We ran vdW-DF2 on the (100) face of ordered In₀.₈Ga₀.₂P [I4̄m2, tetragonal] (d_slab = 6.1 Å) (remark: doubtful: it includes the strain energy of another functional's geometry) and found that its surface energy is 0.7 J/m2.

We ran PET-MAD-S 1.6 (machine-learned potential) on the (110) face of Hf₂MoPtSi₂ [Pmn2₁, orthorhombic] (d_slab = 9.7 Å) and found that its surface energy is 2.5 J/m2.

We ran r2SCAN on the (100) surface of YNiF5 [C2/c] (8.1 Å film) (remark: not the ground state) and found that its surface energy is 0.9 J/m2.

We ran HSE06 on the (112̄0) face of HfNSc [P3m1, trigonal] (d_slab = 6.4 Å) (remark: doubtful: it includes the strain energy of another functional's geometry) and found that its surface energy is 1.9 J/m2.

When the (110) face of ordered Cd₀.₇₅Zn₀.₂₅Te [Pmc2₁, orthorhombic] (d_slab = 8.6 Å) is calculated with HSE06, the surface energy is 0.3 J/m2.

When the (110) face of Pd₄Ti [I4/m, tetragonal] (d_slab = 4.4 Å) is calculated with r2SCAN-L (remark: doubtful: it includes the strain energy of another functional's geometry), the surface energy is 1.7 J/m2.

We ran PBEsol on the (010) face of AgO₆Sr₅ [C2/m, monoclinic] (d_slab = 5.3 Å) and found that its surface energy is 1.3 J/m2.

When the (010) face of As₂AuIn [C2/m, monoclinic] (d_slab = 7.4 Å) is calculated with optB86b-vdW (remark: doubtful: it includes the strain energy of another functional's geometry), the surface energy is 0.8 J/m2.